DFT results

crystal & case & method & d_Si-N (new bond, final state) [Å] \\
\hline
β-Si3N4 (0001) surface with NH2 and NH densities of 6.0 and 6.0 nm⁻², respectively & reaction N-H* + SiH3(NSi2H6) → N-SiH2(NSi2H6)* + H2 (first ligand exchange), periodic surface cell, 1.50 nm² & r²SCAN+rVV10 & 1.70 \\